DFT results

Calculations on tetragonal Ge2MoV2 [P4/mbm] with HSE06 hybrid DFT yield a lowest optical phonon at the zone centre (negative if imaginary) of 50.78 cm⁻¹.
Calculations on tetragonal Cu2HgS4Si [I-42m] with PET-MAD-S 1.6+D3(BJ) (machine-learned potential) yield a lowest optical phonon at the zone centre (negative if imaginary) of 42.58 cm⁻¹.
With rigid-ion Morse (force field), we obtain for Ba2SrTi3O9 [Cm] (remark: doubtful) a lowest optical phonon at the zone centre (negative if imaginary) of 91.33 cm⁻¹.
With r2SCAN+D3(BJ), we obtain for monoclinic C10H9NO2 [P21] a lowest optical phonon at the zone centre (negative if imaginary) of 36.21 cm⁻¹.